{"formula": "WMoPtNi", "sg": "Pmmm", "xc": "DFT (r2SCAN)", "density [g/cm³]": 15.63, "mean distance to the nearest neighbour [Å]": 2.646, "lattice constant a [Å]": 3.728, "lattice constant b [Å]": 3.758, "lattice constant c [Å]": 4.046, "mean distance from the W site to its 12 nearest neighbours [Å]": 2.719}
{"formula": "Ba2Ga3Si3In2", "sg": "C2", "xc": "DFT-PBEsol", "density of states within about 0.4 eV of the Fermi level [states/eV per atom]": 0.341, "energy of mixing from BaGa3In and BaSi3In in the I4mm structure [meV/atom]": 19.76}
{"formula": "SrRbCsSe2O8", "sg": "R3m", "xc": "SevenNet-l3i5 (machine-learned potential)", "volume [Å³/atom]": 18}
{"formula": "PbSnBa2O6", "sg": "C2/m", "case": "-1% axial strain in the [100] direction", "xc": "MACE-MPA-0 (machine-learned potential)", "volume [Å³/atom]": 15}